First-principles data

α-quartz SiO2 [P3221], C on Si's site next to Ge on Si's site, charge +1, C1 symmetry, local vibrational mode: the highest of 2 by r2SCAN (remark: its lab check passed, but had no case like this) => harmonic vibrational wavenumber 1522 cm⁻¹, harmonic LVM frequency (defect carbon as ¹³C instead of ¹²C) 1482 cm⁻¹, harmonic vibrational frequency with ¹⁸O substituted for ¹⁶O at an O site 1.28 Å from the defect C atom 1506 cm⁻¹
Mo(110), with half a layer of O in threefold hollows (2×1), reaction MeOH → OMe* + H* (dissociative adsorption), 1.12 nm² cell by r2SCAN+rVV10 => Bader atomic charge Q(Mo) of the reacting atom in the transition-state structure 0.51 e, Bader atomic charge Q(H) of the reacting atom in the transition-state structure 0.64 e
InGaZnO4 [P2/m], Hf on In's site next to a vacancy of O, with its cations ordered, on the In site with 6 O neighbours at a mean 2.19 Å and the O site with 1 Ga + 3 In neighbours at a mean 2.15 Å, net spin 1 μB at charge +2 and 0 μB at charge +1, in a metastable form at charge +1 by HSE06 (remark: one charge is never the lowest (negative U); the pair isn't bound at some charges; from an extrapolated curve; such barriers missed their lab check, and real ones can be far lower) => classical barrier for electron capture at charge state +2 (configuration-coordinate diagram) 0.05 eV, activation barrier for capture of an electron at charge +2, Marcus model 0.06 eV, non-radiative hole-capture barrier by Marcus theory, starting from charge state +1 0.69 eV
H-passivated Si(100)-2×1 surface made up of H–Si–Si–H dimers, band of the antisymmetric deformation of CH3 bonded to N (8 modes per cell) at the reacting site after the step Si-H* + HfCp(NMe2)3 → Si-Hf(C5H5)(NMe2)2* + HNMe2, cell covering 1.2 square nanometres by rev-vdW-DF2 (remark: not checked against measurements; the product may have lower forms) => surface-normal component of the infrared intensity per cell 5.0 km/mol
the gas-phase dissociative ionization e⁻ + BCl3(py) → BCl3⁺ + pyridine + 2 e⁻, py: pyridine by ωB97M-V//ωB97X-D3(BJ) (remark: not checked against measurements) => reaction threshold energy from thermochemistry at 0 K 12.54 eV
clean tungsten (110) surface, reaction [C5H4N]* + MoO2Cl2 → Cl* + [C5H4N]MoO2Cl* at a full inhibitor layer of pyridine (bound by pyridine → C5H4N* + ½ H2; 4.7 per nm²), less one molecule per cell,, 1.48 nm² supercell, gas pressure 10 Pa by transition-state theory on optB88-vdW//r2SCAN+rVV10 (remark: not checked against measurements; from a constrained structure, not a true saddle; with estimated vibrations) => log10 of the rate constant from the adsorbed state in s⁻¹ at 400 °C 12.0
CCHCHCHCHCC on the (10-15) surface of ruthenium by RPBE//rev-vdW-DF2 (remark: the same calculation in rev-vdW-DF2 missed its lab check) => formation energy referenced to gas-phase CH4 and H2 8.31 eV
hydroxylated α-Al2O3(0001) slab bearing 15.3 bridge-bonded OH per nm², etch step *Al + *OH + HF(g) + NH3(g) → *Al-F + H2O(g) + NH3(g) (HF turning OH into H2O, with NH3 as the proton's relay), simulation cell with a 1.37 nm² cross-section parallel to the surface by ωB97M-V//r2SCAN+rVV10 (remark: not checked against measurements; a better way to the gas may need less; a surface atom is also pulled from its site) => combined desorption energy of the two gas-phase products 1.64 eV
a free-standing (100) film of 8 cation layers cut from tetragonal (P42/nmc) HfO2, indexed on a 3.6 × 3.6 × 5.2 Å cell, with 2 × (O replaced by 2 F) on each face per 37 Å² cell by r2SCAN+rVV10 (remark: not checked against measurements; it may have no barrier to the lower form; only metastable) => mean bond distance for surface fluorine with 1 nearest-neighbour cation 1.88 angstrom, mean Bader charge on surface fluorine atoms coordinated to 1 cation -0.66 e, average bond length of 3-fold coordinated surface F 2.29 angstrom, mean Bader charge of 3-coordinate fluorine at the surface -0.78 e, average bond length of 3-fold coordinated surface O 2.08 angstrom, mean Bader charge of 3-coordinate oxygen at the surface -1.28 e
the aqueous cleavage of the Si-Si bond of SiH2(OH)-SiH2F (a cluster model of silicon) by OH⁻, 3 further explicit waters, etchant at 1 mol/L, associative path by B3LYP-D4/C-PCM (remark: this method missed its lab check) => free energy rise between the two structures that determine the ωB97M-V barrier (25 °C) 57.5 kJ/mol
SiBr2* on Si-terminated t-MoSi2(112) by detailed balance with unit sticking on rev-vdW-DF2 (remark: this method missed its lab check on binding energies) => log₁₀ of the desorption rate coefficient in s⁻¹ at 200 °C -5.4, log₁₀ of the desorption rate coefficient in s⁻¹ at 300 °C -1.5, log₁₀ of the desorption rate coefficient in s⁻¹ at 400 °C 1.2